## Ga2PBi (I-42d)
PBEsol results
remark: without LO-TO splitting
highest zone-center phonon frequency: 342 cm-1